Computed values

When F at an interstitial site in amorphous In-Ga-Zn oxide (In:Ga:Zn = 3:2:1 at. ratio) (at a site where it rests at charge -1 as a fluoride ion, with F bonded to Ga at 2.04 Å, Zn at 2.22 Å, In at 2.26 Å, Fermi level at the conduction band minimum, against ½F2) is calculated with HSE06 hybrid DFT (remark: a learned potential made the glass; not checked against measurements; one site in one model), the E_f (q = -1) is -3.10 eV.
When ZrCl4 adsorbed on bare CoSi2(111), ending in a Si-Co-Si trilayer (coverage 0.91 per nm², intact) is calculated with vdW-DF2 (remark: not checked against measurements; at best metastable, as a reacted form is lower in r2SCAN+rVV10), the adsorption energy E_ads (negative = exothermic) is -0.31 eV.
When monoclinic (P21/c) Hf0.5Zr0.5O2 with Al on 6.25% of the cation sites, Gd on 6.25% of the cation sites and compensating vacancies on 3.12% of the O sites (stress-free, one quasi-random Hf14Zr14Al2Gd2O62 cell) is calculated with r2SCAN+rVV10 (remark: not checked against measurements; a more distorted form of the stress-free monoclinic phase is lower), the mean optical dielectric constant is 4.56.
We ran rev-vdW-DF2 on CH3O on Ni-terminated delta-Ni2Si(100), cell setting b < a < c (supercell area of 1.05 nm²) (remark: not checked against measurements) and found that its Ē_f per adsorbate (θ = 1.0 nm⁻², zero of energy: CH4(g), H2O(g), H2(g)) is 0.33 eV, its Ē_f per adsorbate (θ = 2.9 nm⁻², zero of energy: CH4(g), H2O(g), H2(g)) is 0.34 eV, its Ē_f per adsorbate (θ = 3.8 nm⁻², zero of energy: CH4(g), H2O(g), H2(g)) is 0.37 eV, its Ē_f per adsorbate (θ = 5.7 nm⁻², zero of energy: CH4(g), H2O(g), H2(g)) is 0.49 eV, its Ē_f per adsorbate (θ = 7.6 nm⁻², zero of energy: CH4(g), H2O(g), H2(g)) is 0.57 eV and its Ē_f per adsorbate (θ = 10.5 nm⁻², zero of energy: CH4(g), H2O(g), H2(g)) is 0.98 eV.
We ran rev-vdW-DF2 on the loss of one F atom from adsorbed PF3 to the Rh(111) surface, leaving PF2* and F* and found that its P-F bond length in the transition state (breaking bond) is 2.23 angstrom, its ν_imag of the transition state (magnitude, slab frozen) is 192 cm^-1, its q_ads(TS), net Bader charge is -0.37 e and its zero-point energy correction to the forward activation energy is -0.06 eV.
We ran HSE06 hybrid DFT on an O vacancy near the SiO2/4H-SiC(11-20) interface (at a depth of 4.0 Å in amorphous SiO2 from interface 2, 2-fold coordinated by Si) (remark: one site in one model; this method missed its lab check) and found that its isotropic Si-29 hyperfine coupling constant of the atom with the largest spin density, charge state +1 is -1177.9 MHz.
We ran ωB97X-D3(BJ) on the protonolysis reaction RhCl(CO)2 + CH3CH(CH3)OH → Rh(CH3CH(CH3)O)(CO)2 + HCl in the gas phase and found that its Rh–Cl bond distance (reacting bond, first reactant) is 2.24 angstrom, its Mayer bond order of the reacting Rh-Cl bond in the first reactant is 0.84, its Hirshfeld partial charge on the Rh atom of the first reactant is 0.27 e, its length of the hydrogen–oxygen bond that reacts in the second reactant is 0.96 angstrom and its Mayer's bond order for the reacting hydrogen-oxygen bond in the second-listed reactant is 0.98.
We ran ωB97X-D3(BJ) on gaseous SO2I2 (name: diiododioxosulfur) and found that its sulfur–oxygen distance (centre to ligand) is 1.426 angstrom, its sulfur–iodine distance (centre to ligand) is 2.399 angstrom, its I–S–I angle is 102 deg, its bond angle ∠(I–S–O) is 108 deg and its O–S–O angle is 122 deg.
When the reaction IrCl2(PMe3)2* → IrCl2(PMe3)2(g) at the added Ir atom (originally bonded to 3 Ir) on Ir(111) (one adatom) (1.59 nm² supercell) is calculated with r2SCAN+rVV10 (remark: not checked against measurements; a state may be metastable), the etch product desorption energy is 4.51 eV.
We ran r2SCAN meta-GGA on an In dangling-bond defect (two In–As back bonds, one In–O) in the interfacial region of HfO2 on In-terminated InAs(001) (0.3 Å into the InAs from interface 1, the upper cation-terminated (001) face of InAs against HfO2, total charge +1, reaction: In-H + H in a bond of the channel → bare In + H2) (remark: one path at one site in one model; the bonds that change differ from those named; not checked against measurements) and found that its E(initial) − E(neutral DB) − E(H2, gas) − E(hole at InAs VBM) is -0.44 eV, its ETS relative to isolated DB⁰ + H2(g) + h⁺ at the InAs VBM is 0.30 eV and its EFS relative to isolated DB⁰ + H2(g) + h⁺ at the InAs VBM is -0.62 eV.
We ran r2SCAN meta-GGA on a Ge dangling bond (backed by three Si) near the interface of SiO2 on relaxed Si0.75Ge0.25(001) (0.5 Å into the Si0.75Ge0.25 from interface 2, total charge 0, reaction: Ge• + H2 → Ge-H + H) (remark: one path at one site in one model; the released atom ends up bonded, not free; the same calculation in HSE06 missed its lab check) and found that its reverse activation energy is 0.88 eV.
We ran RPBE on C at the metal/ceramic-type coincidence boundary joining Cu(111) to the Si-terminated (111) face of 3C-SiC (interfacial solute density of one atom per 0.72 nm², 13:9 surface cells in coincidence at 13.9°, SiC side strained by -1.4% and -1.4%) (remark: not checked against measurements; an idealized interface, with no sites tried inside the SiC) and found that its lowest segregation energy, referenced to an interstitial site in bulk Cu (negative values favour segregation) is -0.40 eV.